First-principles data

crystal, space group, system, method, remark, result
Hf3Ti3NiAl2, Amm2, -, RPBE, -, density of states at the Fermi level 1.116 states/eV per atom
CaCu5, F-43m, -, DFT-PBE, "doubtful: the k-mesh, or the interpolation on it, may be too coarse", density of states at the Fermi level 0.542 states/eV per atom
CoSBr, Pmmn, on the lattice of RhSBr, optB88-vdW, -, density of states at the Fermi level 0.230 states/eV per atom
Mg2LiIr3In2, P-4m2, on the lattice of Mg2LiNi3In2, DFT-PBEsol, -, density of states at the Fermi level 0.239 states/eV per atom
YHfC2, R-3m, -, DFT (LDA), -, density of states at the Fermi level 0.472 states/eV per atom; mean Fermi velocity 6.058 10⁵ m/s
Hf2NbC3, P-3m1, on the lattice of Ta2NbC3, DFT-PBE, -, density of states at the Fermi level 0.251 states/eV per atom
VSiC2, P63mc, -, DFT-r2SCAN, -, density of states at the Fermi level 0.500 states/eV per atom
Al3Cu, I4/mmm, -, DFT-PBEsol, -, density of states at the Fermi level 0.345 states/eV per atom; mean Fermi velocity 12.69 10⁵ m/s
HfSeTe, P3m1, at 2 GPa, DFT-r2SCAN, -, density of states at the Fermi level 0.176 states/eV per atom; mean Fermi velocity 3.952 10⁵ m/s
Ba2TiNbO6, P4/mmm, -, DFT-PBEsol, -, density of states at the Fermi level 0.209 states/eV per atom
Pt2CoNiSi4, Pm, on the lattice of Pt2PdNiSi4, DFT-PBEsol, -, density of states at the Fermi level 0.319 states/eV per atom
alpha-Ta2C, P-3m1, -2.4% biaxial strain in the (0001) plane, DFT-PBEsol, -, "density of states at the Fermi level 0.239 states/eV per atom; energy relative to the unstrained cell 30.13 meV/atom; mean in-plane stress, positive in tension -15.19 GPa"
PNbSe4, Cmmm, -, DFT-r2SCAN, -, density of states at the Fermi level 0.393 states/eV per atom
PbSiGe2, P3m1, -, DFT-PBE, -, density of states at the Fermi level 0.227 states/eV per atom; mean Fermi velocity 4.157 10⁵ m/s
Sr2HfNbO6, P4/mmm, on the lattice of Ba2HfNbO6, DFT-PBEsol, -, density of states at the Fermi level 0.246 states/eV per atom; shear modulus (Hill average) 83.47 GPa; Young's modulus (Hill average) 211.4 GPa; elastic constant C11 317.6 GPa; elastic constant C12 65.53 GPa; elastic constant C13 71.47 GPa
titanium nickelide, P4/nmm, +1% biaxial strain in the (001) plane, optB86b-vdW, -, "density of states at the Fermi level 1.206 states/eV per atom; mean Fermi velocity 2.059 10⁵ m/s; energy relative to the unstrained cell 1.772 meV/atom; mean in-plane stress, positive in tension 2.087 GPa"